[rev-vdW-DF2 on r²SCAN+rVV10 geometries] one Re atom on free-standing monolayer 1H-MoS2 with a vacancy of one Mo and all its six S neighbours (remark: the same calculation in r2SCAN+rVV10 missed its lab check; includes a lasting relaxation of the sheet; the empty opening is metastable; a lower state that displaces an atom of the sheet isn't counted): relative energy of the deepest site (zero: adatom on pristine sheet) = -6.35 eV
[HSE06 hybrid DFT] interstitial H near the SiO₂/Si(110) interface, depth of 5.2 Å in amorphous SiO₂ from interface 2, 1 O neighbor(s) in charge state +1, 1 Si neighbor(s) in charge state -1 (remark: one site in one model): total spin moment in charge state -1 = 0.00 Bohr magnetons, closest-neighbor bond length of the H atom, to Si, charge state -1 = 1.483 angstrom, IAO partial charge on H (charge state -1) = -0.21 e
[PBE0-D3(BJ)//ωB97X-D3(BJ)] gas-phase dissociation RuMe → Ru + CH3 (remark: not checked against measurements; an atom's spin-orbit lowering may be too small): BDE at 0 K = 2.23 eV
[HSE06 hybrid DFT] MgO (Fm-3m), Cd on Mg's site, in its lowest form at each charge (remark: not checked against measurements): one third of the trace of the isotropic elastic dipole tensor, Tr(P)/3, in the 0 charge state (positive if the defect expands the lattice) = 9.3 eV
[ωB97M(2)//PBE0-D3(BJ)] gas-phase reaction [Y(iBu)3]2 → 2 Y(iBu)3 (remark: not checked against measurements): enthalpy of dissociation at 298 K = 197.0 kJ/mol
[r²SCAN with half a core hole] a-InGaZnO₄ at a low density of 4.75 g/cm³, O atom (neighbours Ga at 1.82 Å (which has 3 O), Zn at 1.94 Å (4 O), In at 2.07 Å (5 O); 2.84 Å from the defect) at an O vacancy (charge 0; the missing O was bonded to 2 In and 1 Ga; nearest metals In at 1.7 Å, Ga at 1.7 Å, In at 1.8 Å, Zn at 3.4 Å and In at 3.8 Å) (remark: such values missed their lab check; a learned potential made the glass): O K-edge onset energy relative to that of the same atom in the defect-free cell = -0.84 eV, shift in the center of gravity of the O K-edge absorption relative to the same atom without the defect = -0.02 eV
[RPBE on rescaled rev-vdW-DF2 geometries] single As-for-Mo substitution 1.7 Å deep in the Si-terminated (101̄1) slab of hexagonal MoSi₂, structural relaxation displaces arsenic from the site (remark: the same calculation in rev-vdW-DF2 missed its lab check on pure metals; metastable, as the impurity lies lower away from the site): substitution energy E_sub with AsH₃ gas minus 3/2 H₂ as the As reservoir and solid Mo as the Mo reservoir = 1.51 eV, E_seg (vs. equivalent site 4.6 Å deep, negative when this site is preferred) = -2.85 eV
[RPBE//rev-vdW-DF2] the reaction Ru(chd)(CO)3(g) + SiHCl3(g) → RuSi(s) + C6H6(g) + 3 CO(g) + 3 HCl(g), chd: 1,3-cyclohexadiene (remark: this method missed its lab check, putting depositions too far uphill): ΔE_rxn (electronic) = 3.09 eV, reaction free energy ΔG(T = 200 °C, pi = 1 bar for each gas) = -0.62 eV, reaction free energy ΔG(T = 300 °C, pi = 1 bar for each gas) = -1.31 eV, reaction free energy ΔG(T = 400 °C, pi = 1 bar for each gas) = -1.99 eV
[r²SCAN+rVV10] tetragonal (P42/nmc) phase of Hf₀.₅Zr₀.₅O₂ doped with Pb on 6.25% of cation sites, with 3.12% of the O sites vacant for charge compensation, 0 GPa, Hf₁₅Zr₁₅Pb₂O₆₂ quasirandom supercell, single configuration (remark: the tetragonal cell is distorted, and is tetragonal only on average): mean Bader charge on Pb atoms = 1.40 e, mean Bader charge on Hf atoms = 2.73 e, mean Bader charge on Zr atoms = 2.69 e, mean Bader charge on O atoms = -1.36 e
[ωB97M(2)//PBE0-D3(BJ)] gas-phase reaction GeCl3(NiPr2) → GeHCl3 + iPrN=CMe2 (remark: not checked against measurements): heat of reaction at 298 K (ΔH, negative if exothermic) = 93.1 kJ/mol
[rev-vdW-DF2] CHCHC* → CHC* + CH* on Si-terminated PtSi(011) (lattice parameters b < a < c) (remark: this method missed its lab check): reaction barrier measured from the adsorbed reactant = 2.08 eV
[r²SCAN+rVV10] a single Mo adatom on W(110) with Ta in a quarter of its top layer (remark: the added element's arrangement is assumed): nearest W neighbor distance at the minimum-energy binding site = 2.46 angstrom, adsorption height at the most stable site, measured from the clean surface's topmost atom = 1.75 angstrom, net Bader charge at the lowest-energy adsorption site = -0.16 e, magnitude of the Hirshfeld atomic spin population N↑ − N↓ of the adatom at the minimum-energy site = 0.00 Bohr magnetons
[ωB97M-V/C-PCM//B3LYP-D4] aqueous cleavage of the Si-N bond of Si(NH2)2-NH in the ring Si(NH2)2NH(SiH2NH)2 (a cluster model of silicon nitride) by HF with H3O⁺, associative reaction path, 1 M etchant as a preformed complex, 3 added explicit waters (remark: this method missed its lab check; the change with temperature is unreliable; probably overstates the barrier, as another protonated group would leave first; another path, with a much lower barrier, may be taken instead; ωB97M-V's Si-N barriers are far below those from measured etch rates): decadic logarithm of the Eyring–Polanyi rate per bond in s⁻¹ at 80 °C with the pre-formed etchant complex at 1 mol dm⁻³ = 7.9
[LAK on r²SCAN geometries] amorphous phase of In-Ga-Zn-O with 5:1:3 cation stoichiometry, In atom (bonded to 6 O; 3.05 Å from the defect) at interstitial H (charge +1; as a hydroxyl; nearest metals Zn at 2.4 Å, In at 2.5 Å, In at 2.8 Å, In at 3.0 Å and In at 3.1 Å) (remark: such values missed their lab check, which had only other elements; a learned potential made the glass): C_Q(¹¹⁵In) = -127 MHz
[scalar-relativistic r²SCAN] an isolated pair of neutral P and Rb atoms, lowest electronic state found, spin-unrestricted: spin-squared expectation value ⟨S²⟩ at 0.5 Å = 6.00, spin-squared expectation value ⟨S²⟩ at 0.6 Å = 6.01, spin-squared expectation value ⟨S²⟩ at 0.7 Å = 6.01, spin-squared expectation value ⟨S²⟩ at 0.8 Å = 6.02, spin-squared expectation value ⟨S²⟩ at 0.9 Å = 0.00, spin-squared expectation value ⟨S²⟩ at 1 Å = 0.00
[RPBE//rev-vdW-DF2] elementary step cyclo-CH(SiI₃)CHCHCHCH* → (Cp)* + SiI₃* on the Si termination of MnP-type RhSi(011) (lattice parameters b < a < c) (remark: a reactant or product has no intact minimum): reaction barrier measured from the adsorbed reactant = 1.05 eV, saddle-point energy with respect to the gaseous reactant = 0.99 eV
[HSE06 on r²SCAN+rVV10 geometries] self-standing CeO₂(111) film of 2 cationic layers derived from the bulk Fm-3m fluorite structure, zero adsorbate coverage (remark: not checked against measurements; the k-mesh can miss a band edge): electron affinity from the bulk CBM, averaged over both surfaces = 3.81 eV
[r2SCAN meta-GGA] amorphous In-Ga-O with In:Ga = 1:2, O atom (bonded to 3 Ga; 3.78 Å from the defect) at interstitial H (charge +1; as a hydroxyl; nearest metals Ga at 2.4 Å, Ga at 2.4 Å, Ga at 2.7 Å, Ga at 2.8 Å and Ga at 3.0 Å) (remark: such values missed their lab check; a learned potential made the glass; includes a lasting rearrangement of the glass): C_Q(¹⁷O) = 5.57 MHz, electric-field-gradient (EFG) asymmetry η = 0.53
[r²SCAN with half a core hole] amorphous In-Ga-O with In:Ga = 1:1, O atom (of a hydroxyl; neighbours In at 2.18 Å (which has 6 O), In at 2.22 Å (6 O), In at 2.38 Å (7 O); H at 0.980 Å; 0.98 Å from the defect) at interstitial H (charge +1; as a hydroxyl; nearest metals In at 2.6 Å, In at 2.7 Å, In at 2.7 Å, In at 3.0 Å and Ga at 3.0 Å), 1 eV broadening, energies calibrated against the measured ZnO peak (remark: not checked against measurements; a learned potential made the glass; includes a lasting rearrangement of the glass): O K-edge absorption intensity at the top of peak 1 of 2 (as a cross section) = 0.91 Mb, σ_abs at O K-edge peak 2 of 2 = 1.67 Mb
[PBEsol with a finer k-mesh on r²SCAN+rVV10 geometries] hexagonal wurtzite Al₀.₆₇Sc₀.₃₃N(0001) slab between the Ti-terminated (111) surfaces of two TiN electrodes shorted together, 8 cation planes thick, ordered alloy with zigzag chains of the rarer cation, rock-salt TiN strained to fit the film, abrupt single-domain model, with 1/3 N removed for each outermost cation at its top interface (remark: not checked against measurements; the electrode is strained by up to 5.6%): energy difference between the two polarisation directions (upward minus downward) = -0.01 J m⁻²
[transition-state theory with Eckart tunneling on PW6B95-D3(BJ)//ωB97X-D3(BJ)] the gas-phase reaction Mo(MeCp)(CO)(NO) + HOSiH2OSiH2OH → MoH(OSiH2OSiH2OH)(MeCp)(CO)(NO), second reactant: a molecular model of a pair of neighbouring silanols; surface modeled: silica (remark: not checked against measurements; a proton relay through the neighboring OH wasn't searched, and can be far lower; overstated, as the saddle lies below the reactants): log10 rate constant (cm3 molecule-1 s-1, 100 °C, high-P limit) = -11.9, log10 rate constant (cm3 molecule-1 s-1, 200 °C, high-P limit) = -13.0, log10 rate constant (cm3 molecule-1 s-1, 300 °C, high-P limit) = -13.7, log10 rate constant (cm3 molecule-1 s-1, 400 °C, high-P limit) = -14.2
[rev-vdW-DF2] reaction 2 Ni(dmap)2(g) + 2 SiCl4(g) → Ni2Si(s) + 2 CH3N(CH3)CH2C(CH3)O(g) + 2 CH3NCH2(g) + SiCl2(g) + 3 C2H2(g) + 6 HCl(g) + 2 H2O(g), dmap: 1-dimethylamino-2-propoxide (remark: this method missed its lab check, putting depositions too far uphill): ΔE_rxn (electronic) = 15.22 eV, reaction free energy ΔG(T = 200 °C, pi = 1 bar for each gas) = 3.88 eV, reaction free energy ΔG(T = 300 °C, pi = 1 bar for each gas) = 1.81 eV, reaction free energy ΔG(T = 400 °C, pi = 1 bar for each gas) = -0.26 eV
[LAK on r²SCAN geometries] amorphous form of Ga₂O₃, O atom (bonded to 4 Ga; 2.41 Å from the defect) at interstitial H (charge +1; as a hydroxyl; nearest metals Ga at 2.3 Å, Ga at 2.4 Å, Ga at 2.5 Å, Ga at 2.7 Å and Ga at 3.1 Å) (remark: such values missed their lab check; a learned potential made the glass; the sign means little, as η is near 1): C_Q(¹⁷O) = -1.88 MHz
[PBE0-D3(BJ) on r²SCAN+rVV10 geometries] non-crystalline SiCN hydrogenated to 39 at.% H (cell formula Si₃₆N₂₂C₂₈H₅₄), reaction Si-C + H2 → Si-H + H-C of one molecule with one Si-C bond, local environment of one typical 1.89 Å bond: 1 N and 3 C around the attacked Si, 4 Si around the leaving C, whose remaining bonds make 89°, 104° and 132° with that bond (remark: not checked against measurements; the glass is a bond-switching model): energy of the unreacted molecule adjacent to the bond vs. the isolated molecule and guest-free glass = 0.03 eV
[DFT-LDA] monoclinic P21/c Hf₀.₅Zr₀.₅O₂ with 6.25% Y substitution on the cation sublattice and, on the O sublattice, 1.56% charge-compensating plus 3.12% uncompensated vacancies, 0 GPa, Hf₁₅Zr₁₅Y₂O₆₁ quasirandom supercell, single configuration (remark: not checked against measurements; an electronic state is unsure): computed energy gap (counting any defect levels) = 0.53 eV
[B3LYP-D4/C-PCM] second TS in the aqueous Si-Ge bond-breaking reaction between HF and the SiH(GeH₃)(SiH₃)-GeH₃ cluster model of SiGe, 3 further explicit waters, etchant at 1 mol/L, associative path; at this point: Si-Ge breaks: d(Si–Ge) for the bond to the leaving group = 3.835 angstrom, magnitude of the unstable-mode frequency = 55 cm-1
[r2SCAN meta-GGA] amorphous Ga-Zn oxide (Ga:Zn = 1:5), O atom (neighbours Ga at 1.85 Å (which has 3 O), Zn at 2.01 Å (4 O), Zn at 2.06 Å (4 O), Zn at 2.08 Å (4 O); 2.84 Å from the defect) at an O vacancy (charge +1; the missing O was bonded to 2 Ga and 1 Zn; nearest metals Ga at 1.6 Å, Ga at 1.9 Å, Zn at 2.2 Å, Zn at 3.0 Å and Zn at 3.4 Å) (remark: not checked against measurements; a learned potential made the glass; the structure isn't a minimum in HSE06; this form is never the stable one in HSE06): A_iso(¹⁷O) = -27.9 MHz, smallest-magnitude principal value of the ¹⁷O hyperfine tensor = -18.0 MHz, principal value of A(¹⁷O) with the second-largest magnitude = -18.1 MHz, principal value of A(¹⁷O) with the largest magnitude = -47.7 MHz
[PBEsol ΔSCF on r²SCAN geometries] baddeleyite (zirconium(IV) oxide), defect pair of an interstitial hydrogen atom and substitutional chlorine on the oxygen site (Hᵢ–Cl_O), charge 0, on the O site with 3 Zr at 2.05 to 2.16 Å, atom: O with 4 Zr at 2.05 to 2.29 Å, 4.2 Å from the defect (remark: such values missed their lab check): ΔEB(O 1s) relative to the same site in the perfect lattice = 0.29 eV, O 1s binding energy minus its site-averaged value in the defect-free lattice = 0.51 eV
[r²SCAN+rVV10] La(Hf) substitutional point defect at the 180° domain wall with (010) wall plane in FE orthorhombic Pca2_1 HfO₂, no sign change of the tetragonal X2⁻ mode, polar layers in register, net charge -1, defect at fractional position (0, 0, 0) of the nonpolar parent, wall area 53 Å² per defect, wall migration by the shift-inside path (O stays in its cation tetrahedron) (remark: not checked against measurements): barrier to domain-wall motion in the defect-free reference, same wall area = 0.264 eV
[r2SCAN meta-GGA] amorphous In-Ga-Zn oxide (In:Ga:Zn = 3:1:2), O atom (bonded to 3 In and 1 Zn; 3.67 Å from the defect) at an O vacancy holding one H (charge -1; as H on metal; the missing O was bonded to 3 In and 1 Zn; nearest metals In at 1.7 Å, In at 2.1 Å, In at 2.5 Å, In at 2.7 Å and Zn at 3.7 Å) (remark: such values missed their lab check; a learned potential made the glass; it may ionize in a larger cell; metals trap two of the electrons, and in HSE06 such forms are almost never as stable as charge +1): C_Q(¹⁷O) = -2.71 MHz, electric-field-gradient (EFG) asymmetry η = 0.76
[harmonic transition-state theory on optB88-vdW//rev-vdW-DF2] the reaction cyclo[CH(O)CH2CH2CHCHCH2CH2CH]* + O* → cyclo[CCH2CH2CH(O)CHCH2CH2CH]* + OH* on Ru(0001) (remark: the same calculation in rev-vdW-DF2 missed its lab check on barriers): base-10 logarithm of the per-site forward rate constant in s⁻¹ at 200 °C and unit coverages = 1.0, base-10 logarithm of the per-site forward rate constant in s⁻¹ at 300 °C and unit coverages = 3.2, base-10 logarithm of the per-site forward rate constant in s⁻¹ at 400 °C and unit coverages = 4.7, log10 kb (s⁻¹ per site, unit coverages) at 300 °C = 5.1
[DFT (PBEsol)] Al₀.₆₇Sc₀.₃₃N constrained to the flat-layered hexagonal structure and containing 12.5% Mg on a cation basis plus compensating V_N on 4.17% of the N sublattice, 0 GPa, Al₂₆Sc₁₆Mg₆N₄₆ quasirandom supercell, single configuration (remark: not checked against measurements): ΔE relative to wurtzite = -9.9 meV per formula unit